First-principles data

Compound	Symmetry	System	Method	Remark	Result
Y₂IrPdC	P4/mmm	-	r2SCAN+SOC	-	density of states within about 0.2 eV of the Fermi level 0.397 states/eV per atom
Ba₂RuZnO₆	Fm3̄m	under uniaxial strain of +2% in the [111] direction, other dimensions fixed	PBEsol	not the ground state	density of states within about 0.2 eV of the Fermi level 0.518 states/eV per atom; spin polarisation near the Fermi level 88.48 %; largest spin moment on one atom 1.034 μB; energy relative to the unstrained cell 3.756 meV/atom; uniaxial stress, positive in tension 4.574 GPa